{"compound": "Rb2NaFeBr6", "space_group": "Fm-3m", "method": "PET-OMat-S (machine-learned potential)", "remark": "not the ground state", "formation energy from the elements [eV atom⁻¹]": -1.3}
{"compound": "HfZrNbN₃", "space_group": "P3m1", "method": "HSE06", "remark": "doubtful: it includes the strain energy of another functional's geometry", "formation energy from the elements [eV atom⁻¹]": -1.6}
{"compound": "CaAgSe₂", "space_group": "P4/mmm", "method": "RPA@r2SCAN", "formation energy from the elements [eV atom⁻¹]": -1.0}
{"compound": "MnNiN₂", "space_group": "I4̄2d", "method": "PET-OMat-S (machine-learned potential)", "formation energy from the elements [eV atom⁻¹]": -0.2}
{"compound": "V₁₂PbAs₃", "space_group": "Fm3̄", "method": "r²SCAN", "formation energy from the elements [eV atom⁻¹]": -0.3}
{"compound": "MgCd7Te8", "space_group": "I-42m", "method": "vdW-DF", "remark": "doubtful: it includes the strain energy of another functional's geometry", "formation energy from the elements [eV atom⁻¹]": -0.5}
{"compound": "Sn2Ge2Si3", "space_group": "R3m", "method": "WC", "remark": "doubtful: it includes the strain energy of another functional's geometry", "formation energy from the elements [eV atom⁻¹]": 0.1}
{"compound": "Hf₂MoSe₃Te₃", "space_group": "P3m1", "method": "TM", "remark": "doubtful: it includes the strain energy of another functional's geometry", "formation energy from the elements [eV atom⁻¹]": -0.8}
{"compound": "CsNaVF2Br4", "space_group": "I-4m2", "method": "MS2", "remark": "doubtful: it includes the strain energy of another functional's geometry", "formation energy from the elements [eV atom⁻¹]": -1.9}
{"compound": "HgAlNO", "space_group": "Pmma", "method": "LAK", "remark": "doubtful: it includes the strain energy of another functional's geometry", "formation energy from the elements [eV atom⁻¹]": -1.1}
{"compound": "BaSrPb", "space_group": "P4/nmm", "method": "HSE06", "formation energy from the elements [eV atom⁻¹]": -0.6}
{"compound": "half-Heusler ScAuSn", "space_group": "F-43m", "method": "revTPSS", "remark": "doubtful: it includes the strain energy of another functional's geometry", "formation energy from the elements [eV atom⁻¹]": -0.8}
{"compound": "Pb₂CdSSe₂", "space_group": "I4mm", "method": "LDA", "remark": "doubtful: it includes the strain energy of another functional's geometry", "formation energy from the elements [eV atom⁻¹]": -0.6}
{"compound": "PtPdGeSi", "space_group": "P4mm", "method": "PBEsol", "formation energy from the elements [eV atom⁻¹]": -0.5}
{"compound": "La₂BiSbO₄Te₂", "space_group": "Amm2", "method": "PBEsol", "formation energy from the elements [eV atom⁻¹]": -2.0}
{"compound": "LaNi₄Co", "space_group": "Cmmm", "method": "SOGGA", "remark": "doubtful: it includes the strain energy of another functional's geometry", "formation energy from the elements [eV atom⁻¹]": -0.2, "experiment": "LaNi4Co (CaCu5 type, P6/mmm): formation enthalpy -147.3 kJ/mol, or -0.2544 eV/atom (298 K)"}